Simulation summary

Formula & Symmetry & System & Functional & Result \\
\hline
BaYAlTiO6 & Cm & - & a fit to the RPA's screening (on r2SCAN's bands) & inverse range of the screening 1.45 Å⁻¹ \\
Fe$_5$O$_8$ & R$\bar{3}$m & double counting: following, bands: pbesol, kelvin: 600 & PBEsol+DMFT at 600 K & resistivity's change with a tenth of the assumed scattering rate 21 %; paramagnet's power factor at 600 K by DMFT 0.9 μW/(cm K²); paramagnet's electronic thermal conductivity at 600 K by DMFT 0.9 W/(m K) \\